Simulation summary

GaAs, Ir_Ga defect, charge 0, spin 1, about Cs symmetry, nucleus: As with 1 Ir at 2.41 Å and 3 Ga at 2.46 to 2.47 Å, 2.41 Å from the atom with the most spin | PBEsol on HSE06 geometries (remark: the ground state is unsure; the isotropic part lacks core polarization; in a test radical the isotropic part was over 25% off the all-electron value) | ⁷⁵As isotropic hyperfine coupling constant a_iso: 93.7 MHz | ⁷⁵As anisotropic hyperfine constant b (A∥ = a + 2b): 16.4 MHz